First-principles data

Calculations on a single Fe atom adsorbed on Ir(100) with transition-state theory on PBEsol with r2SCAN+rVV10's prefactor (remark: the same calculation in r2SCAN+rVV10 missed its lab check on barriers) yield a Γ_hop per path in the easiest direction at 25 °C of 9.6e-06 s⁻¹, a Γ_hop per path in the easiest direction at 100 °C of 0.034 s⁻¹, a Γ_hop per path in the easiest direction at 250 °C of 380 s⁻¹ and a Γ_hop per path in the easiest direction at 400 °C of 66000 s⁻¹.
With transition-state theory on r2SCAN+rVV10, we obtain for a single Ni adatom on W(110) under 1.5% of biaxial tension (remark: not checked against measurements) a Γ_hop per path in the easiest direction at 25 °C of 5300 s⁻¹, a Γ_hop per path in the easiest direction at 100 °C of 240000 s⁻¹, a Γ_hop per path in the easiest direction at 250 °C of 1.8e+07 s⁻¹ and a Γ_hop per path in the easiest direction at 400 °C of 2e+08 s⁻¹.
Calculations on an individual Pd adatom on the (2×1) reconstruction of Si(100) with all dimer atoms singly H-terminated with transition-state theory on rev-vdW-DF2 with r2SCAN+rVV10's prefactor (remark: the same calculation in r2SCAN+rVV10 missed its lab check on barriers; the adatom is metastable, as it's lower once it enters or rearranges the surface) yield a Γ_hop per path in the easiest direction at 25 °C of 25000 s⁻¹, a Γ_hop per path in the easiest direction at 100 °C of 1.1e+06 s⁻¹, a Γ_hop per path in the easiest direction at 250 °C of 8e+07 s⁻¹ and a Γ_hop per path in the easiest direction at 400 °C of 8.6e+08 s⁻¹.
With transition-state theory on RPBE, we obtain for an isolated W adatom on a pseudomorphic Rh monolayer on Cu(111) (remark: not checked against measurements; the added element's arrangement is assumed; the prefactor is assumed, and may be tenfold off) a Γ_hop per path in the easiest direction at 25 °C of 8.7e+07 s⁻¹, a Γ_hop per path in the easiest direction at 100 °C of 1e+09 s⁻¹, a Γ_hop per path in the easiest direction at 250 °C of 1.9e+10 s⁻¹ and a Γ_hop per path in the easiest direction at 400 °C of 1e+11 s⁻¹.
With transition-state theory on r2SCAN+rVV10, we obtain for a single Co adatom on Al(111) with Ag in a quarter of its top layer (remark: not checked against measurements; a lower site may have been missed; the adatom is metastable, as it's lower once it enters or rearranges the surface; functionals disagree on its spin; the added element's arrangement is assumed) a Γ_hop per path in the easiest direction at 25 °C of 3e+06 s⁻¹, a Γ_hop per path in the easiest direction at 100 °C of 4.9e+07 s⁻¹, a Γ_hop per path in the easiest direction at 250 °C of 1.2e+09 s⁻¹ and a Γ_hop per path in the easiest direction at 400 °C of 7.1e+09 s⁻¹.
Calculations on a single Au adatom on Rh(111) under 1.5% of biaxial compression with transition-state theory on PBEsol (remark: not checked against measurements) yield a Γ_hop per path in the easiest direction at 25 °C of 7.1e+09 s⁻¹ and a Γ_hop per path in the easiest direction at 100 °C of 2e+10 s⁻¹.
With transition-state theory on rev-vdW-DF2, we obtain for a single In adatom on θ-TaN(0001), with a full layer of NH in the places of the next N (remark: the same calculation in r2SCAN+rVV10 missed its lab check on barriers; an idealized termination; only a scale, as the barrier is under 3 kT) a Γ_hop per path in the easiest direction at 250 °C of 2.2e+11 s⁻¹ and a Γ_hop per path in the easiest direction at 400 °C of 3.6e+11 s⁻¹.
With transition-state theory on r2SCAN+rVV10, we obtain for a single Cu adatom on Ta(110) with Bi in a quarter of its top layer (remark: not checked against measurements; the search for paths was incomplete; a lower route may have been missed; the adatom is metastable, as it's lower once it enters or rearranges the surface; a saddle lies slightly off the traced path; probably depends on the cell's size; the added element's arrangement is assumed) a Γ_hop per path in the easiest direction at 25 °C of 0.14 s⁻¹, a Γ_hop per path in the easiest direction at 100 °C of 68 s⁻¹, a Γ_hop per path in the easiest direction at 250 °C of 79000 s⁻¹ and a Γ_hop per path in the easiest direction at 400 °C of 4e+06 s⁻¹.
With transition-state theory on r2SCAN+rVV10, we obtain for a single Cu atom adsorbed on Pt(100) (remark: this method missed its lab check on barriers) a Γ_hop per path in the easiest direction at 25 °C of 0.038 s⁻¹, a Γ_hop per path in the easiest direction at 100 °C of 25 s⁻¹, a Γ_hop per path in the easiest direction at 250 °C of 40000 s⁻¹ and a Γ_hop per path in the easiest direction at 400 °C of 2.4e+06 s⁻¹.
Calculations on P_1 on clean GaN(10-10) with transition-state theory on r2SCAN+rVV10 (remark: this method missed its lab check on barriers; the search for paths was incomplete; a saddle lies slightly off the traced path; a lower route may have been missed; may depend on the cell and k-mesh) yield a Γ_hop per path in the easiest direction at 25 °C of 5.8e-15 s⁻¹, a Γ_hop per path in the easiest direction at 100 °C of 1.5e-09 s⁻¹, a Γ_hop per path in the easiest direction at 250 °C of 0.0023 s⁻¹ and a Γ_hop per path in the easiest direction at 400 °C of 6.2 s⁻¹.
Calculations on a single nickel adatom on titanium (0001) subjected to 3% in-plane biaxial compression with transition-state theory on r2SCAN+rVV10 with PBEsol's prefactor (remark: not checked against measurements; probably depends on the cell's size; the clean slab's structure differs between functionals; only a scale, as the barrier is under 3 kT) yield a Γ_hop per path in the easiest direction at 250 °C of 2.2e+11 s⁻¹ and a Γ_hop per path in the easiest direction at 400 °C of 3.8e+11 s⁻¹.
With transition-state theory on rev-vdW-DF2, we obtain for Cl_1 on clean RuAl(110) (remark: the same calculation in r2SCAN+rVV10 missed its lab check on barriers) a Γ_hop per path in the easiest direction at 25 °C of 6.3e+08 s⁻¹, a Γ_hop per path in the easiest direction at 100 °C of 3.4e+09 s⁻¹, a Γ_hop per path in the easiest direction at 250 °C of 2.3e+10 s⁻¹ and a Γ_hop per path in the easiest direction at 400 °C of 6.8e+10 s⁻¹.
Calculations on Al/Mo(110) (single adatom, 1.5% biaxial tensile strain) with transition-state theory on RPBE with r2SCAN+rVV10's prefactor (remark: not checked against measurements) yield a Γ_hop per path in the easiest direction at 25 °C of 140000 s⁻¹, a Γ_hop per path in the easiest direction at 100 °C of 4.4e+06 s⁻¹, a Γ_hop per path in the easiest direction at 250 °C of 2.3e+08 s⁻¹ and a Γ_hop per path in the easiest direction at 400 °C of 2e+09 s⁻¹.
With transition-state theory on rev-vdW-DF2 with r2SCAN+rVV10's prefactor, we obtain for a lone Mn adatom on biaxially stretched graphene (3% tensile strain) (remark: the same calculation in r2SCAN+rVV10 missed its lab check on barriers; a closer site of lower spin may have been missed; only a scale, as the barrier is under 3 kT) a Γ_hop per path in the easiest direction at 100 °C of 2.3e+11 s⁻¹, a Γ_hop per path in the easiest direction at 250 °C of 4.8e+11 s⁻¹ and a Γ_hop per path in the easiest direction at 400 °C of 7.1e+11 s⁻¹.
Calculations on Si_1 on monolayer MoTe2 with transition-state theory on HSE06//r2SCAN+rVV10 with r2SCAN+rVV10's prefactor (remark: the same calculation in r2SCAN+rVV10 missed its lab check on barriers; functionals disagree on its spin; only a scale, as the barrier is under 3 kT) yield a Γ_hop per path in the easiest direction at 100 °C of 3.8e+10 s⁻¹, a Γ_hop per path in the easiest direction at 250 °C of 8.5e+10 s⁻¹ and a Γ_hop per path in the easiest direction at 400 °C of 1.3e+11 s⁻¹.
Calculations on a single Rh adatom on monolayer h-BN with transition-state theory on HSE06//r2SCAN+rVV10 with r2SCAN+rVV10's prefactor (remark: the same calculation in r2SCAN+rVV10 missed its lab check on barriers; only a scale, as the barrier is under 3 kT) yield a Γ_hop per path in the easiest direction at 25 °C of 2.6e+11 s⁻¹, a Γ_hop per path in the easiest direction at 100 °C of 3.5e+11 s⁻¹, a Γ_hop per path in the easiest direction at 250 °C of 4.9e+11 s⁻¹ and a Γ_hop per path in the easiest direction at 400 °C of 6e+11 s⁻¹.
Calculations on Pt/Co(0001) (single adatom, 1.5% biaxial tensile strain) with transition-state theory on r2SCAN+rVV10 with RPBE's prefactor (remark: not checked against measurements; only a scale, as the barrier is under 3 kT) yield a Γ_hop per path in the easiest direction at 100 °C of 8.4e+10 s⁻¹, a Γ_hop per path in the easiest direction at 250 °C of 2e+11 s⁻¹ and a Γ_hop per path in the easiest direction at 400 °C of 3.1e+11 s⁻¹.
Calculations on a single Au adatom on a 3% biaxially stretched Au(111) surface with transition-state theory on PBEsol with r2SCAN+rVV10's prefactor (remark: not checked against measurements) yield a Γ_hop per path in the easiest direction at 25 °C of 1.8e+09 s⁻¹, a Γ_hop per path in the easiest direction at 100 °C of 7e+09 s⁻¹, a Γ_hop per path in the easiest direction at 250 °C of 3.4e+10 s⁻¹ and a Γ_hop per path in the easiest direction at 400 °C of 8.1e+10 s⁻¹.
With transition-state theory on rev-vdW-DF2 with r2SCAN+rVV10's prefactor, we obtain for Ni_1 on monolayer WS2 (remark: the same calculation in r2SCAN+rVV10 missed its lab check on barriers) a Γ_hop per path in the easiest direction at 25 °C of 0.0064 s⁻¹, a Γ_hop per path in the easiest direction at 100 °C of 6.4 s⁻¹, a Γ_hop per path in the easiest direction at 250 °C of 17000 s⁻¹ and a Γ_hop per path in the easiest direction at 400 °C of 1.3e+06 s⁻¹.